Calculated properties

silicon diarsenide (P$\bar{4}$2m) by r2SCAN+rVV10 → density 4.53 g/cm³, cohesive energy 3.62 eV/atom, states at Fermi level 0.264 per eV per atom; vs experiment: SiAs2 (Pbam): density = 4.3 g/cm³
rubidium tetrafluoroferrate(III) (Pbcm) by r2SCAN+U → density 3.93 g/cm³, energy above competing phases -12 meV/atom
lead(II) oxide (R3m) by r2SCAN+rVV10 → density 10.10 g/cm³, energy above competing phases 200 meV/atom, cohesive energy 4.05 eV/atom; vs experiment: PbO (litharge, tetragonal, P4/nmm): density = 9.334 g/cm³ (X-ray); PbO (phase not stated): cohesive energy = 662 kJ/mol (heats of formation)
AcPO$_4$ (P6$_2$22) by DFT (r2SCAN) → density 5.07 g/cm³, energy above competing phases 47 meV/atom, cohesive energy 6.33 eV/atom
O3-NaTiO$_2$ by r2SCAN+U → density 3.87 g/cm³, energy above competing phases -45 meV/atom
strontium bismuth ruthenium oxide SrBiRuO$_6$ (P$\bar{3}$1m) by DFT (r2SCAN) → density 6.15 g/cm³, energy above competing phases 35 meV/atom, cohesive energy 4.60 eV/atom
potassium iron chloride K$_3$Fe$_2$Cl$_9$ (Cm) by r2SCAN+U+rVV10 → density 2.64 g/cm³, energy above competing phases 1 meV/atom
LiAgIn2Po4 (I-4) by DFT (r2SCAN) → density 6.64 g/cm³, energy above competing phases 6 meV/atom, cohesive energy 2.63 eV/atom
beryllium aluminate (Fd$\bar{3}$m) by DFT (r2SCAN) → density 3.71 g/cm³, cohesive energy 6.37 eV/atom; vs experiment: BeAl2O4 (Pnma): density = 3.7 g/cm³
Lu3SnN (Pm-3m) by DFT (r2SCAN) → density 10.92 g/cm³, cohesive energy 5.33 eV/atom, states at Fermi level 0.56 per eV per atom
TaS$_4$I (P2/m) by r2SCAN+rVV10 → density 4.43 g/cm³, cohesive energy 4.27 eV/atom, states at Fermi level 0.108 per eV per atom
intermetallic NaZnGa (Cmcm) by DFT (r2SCAN) → density 4.71 g/cm³, cohesive energy 1.90 eV/atom, states at Fermi level 0.31 per eV per atom
Sr$_3$Fe$_2$O$_5$(OH)$_2$ (I4/mmm) by DFT-PBE → density 4.06 g/cm³, energy above competing phases 41 meV/atom, cohesive energy 4.86 eV/atom
sodium chromium chloride Na$_2$CrCl$_4$ (P2$_1$/c) by r2SCAN+rVV10 → density 2.60 g/cm³, energy above competing phases 7 meV/atom, cohesive energy 3.45 eV/atom
calcium cobalt iron oxide Ca$_2$Co$_3$Fe$_2$O$_{10}$ (C2) by DFT (r2SCAN) → density 4.60 g/cm³, energy above competing phases 53 meV/atom, cohesive energy 5.16 eV/atom
intermetallic Ti$_2$ReTc (Fm$\bar{3}$m) by DFT (r2SCAN) → density 10.61 g/cm³, energy above competing phases 27 meV/atom, cohesive energy 6.27 eV/atom, states at Fermi level 0.71 per eV per atom